Computed values

Mn$_2$CoAl (F$\bar{4}$3m), substitutional Mg on the Mn site (Mg$_{\mathrm{Mn}}$) (next to 4 Co and 4 Mn), 1 out of 16 by GGA-PBEsol (remark: doubtful) => total magnetization of the cell 11 Bohr magnetons, highest spin magnetic moment among all atomic sites 2.444 Bohr magnetons